{"formula": "(001)-oriented ordered Sn0.5Ge0.5O2 surface", "sg": "Pmmm, no. 47", "case": "9.8 Å film", "xc": "hybrid DFT (HSE06)", "conduction band minimum below the vacuum level [eV]": 5.2}
{"formula": "CaTlBr3", "case": "sheet", "xc": "hybrid DFT (HSE06)", "conduction band minimum below the vacuum level [eV]": 2.3}
{"formula": "(110)-oriented rocksalt lead(II) telluride surface", "sg": "Fm-3m, no. 225", "case": "9.1 Å film", "xc": "DFT (PBEsol)", "conduction band minimum below the vacuum level [eV]": 3.9, "expt.": "PbTe (cubic, Fm-3m): electron affinity = 4.6 eV (298 K)"}
{"formula": "BaHOCl", "sg": "Pnma", "case": "(010) surface, 11.9 Å film", "xc": "vdW-DF-cx", "conduction band minimum below the vacuum level [eV]": 0.4}
{"formula": "(001)-oriented CaZnO2 surface", "sg": "Pnma, no. 62", "case": "16.0 Å film", "xc": "TM", "conduction band minimum below the vacuum level [eV]": 4.4}
{"formula": "ordered Hf0.6Zr0.4SSe", "sg": "Cm, no. 8", "case": "sheet, 1 layer", "xc": "sX-LDA", "conduction band minimum below the vacuum level [eV]": 5.4}
{"formula": "Hf3S4Se2", "sg": "P31m", "case": "sheet, 1 layer", "xc": "rVV10", "conduction band minimum below the vacuum level [eV]": 5.1}
{"formula": "(110)-oriented Pb3Sn2SeTe4 surface", "sg": "I4/mmm, no. 139", "case": "9.5 Å film", "xc": "hybrid DFT (HSE06)", "conduction band minimum below the vacuum level [eV]": 3.7}
{"formula": "(100)-oriented CaVAs2O8 surface", "sg": "C2/m, no. 12", "case": "8.0 Å film", "xc": "DFT (PBEsol)", "conduction band minimum below the vacuum level [eV]": 6.6}
{"formula": "KAsSeO6", "sg": "P312", "case": "(11-20) surface, 4.8 Å film", "xc": "DFT (PBEsol)", "conduction band minimum below the vacuum level [eV]": 4.2}
{"formula": "Cd5SSe4", "sg": "I-4m2", "case": "(100) surface, 6.4 Å film", "xc": "SCAN+rVV10", "conduction band minimum below the vacuum level [eV]": 4.1}
{"formula": "(001)-oriented Cs3H2F surface", "sg": "Immm, no. 71", "case": "13.0 Å film", "xc": "HISS+SOC", "conduction band minimum below the vacuum level [eV]": 0.6}